Computed values

monoclinic HfO2 (P21/c), P on Hf's site, net spin 0 μB at charge +1 and 1 μB at charge 0, in a metastable form at charge +1 by HSE06 (remark: one charge is never the lowest (negative U); the carrier changes its orbital on the way; one vibration describes it poorly; from an extrapolated curve; such barriers missed their lab check, and real ones can be far lower) -> classical activation energy for electron capture at charge +1, from the CC diagram 0.20 eV, Marcus barrier for electron capture in charge state +1 0.03 eV